Simulation summary

At the r2SCAN meta-GGA level, dissolved Cd in TiSi2 (Fddd) (rich limits set by the pure elements or spontaneous vacancies, ignoring other compounds) (remark: this method missed its lab check) shows an activation energy for Si-vacancy-mediated diffusion at equilibrium under Ti-rich conditions, referenced to the most stable site of 2.09 eV and a Si-rich equilibrium activation enthalpy of diffusion via V_Si, with its most stable site as the zero of energy of 2.88 eV.
According to PBEsol on r²SCAN geometries, dissolved Pt in TiSi (Pnma) (rich limits set by the pure elements or spontaneous vacancies, ignoring other compounds) (remark: the same calculation in r2SCAN missed its lab check; this route is in doubt) has an activation energy for Si-vacancy-mediated diffusion at equilibrium under Ti-rich conditions, referenced to the most stable site of 4.10 eV and a Si-rich equilibrium activation enthalpy of diffusion via V_Si, with its most stable site as the zero of energy of 6.30 eV.
According to RPBE on r²SCAN geometries, Ca solute in CoSi2 (Fm-3m) (rich limits set by the pure elements or spontaneous vacancies, ignoring other compounds) (remark: the same calculation in r2SCAN missed its lab check; this route is in doubt) has an activation energy for Si-vacancy-mediated diffusion at equilibrium under Co-rich conditions, referenced to the most stable site of 1.55 eV and a Si-rich equilibrium activation enthalpy of diffusion via V_Si, with its most stable site as the zero of energy of 2.17 eV.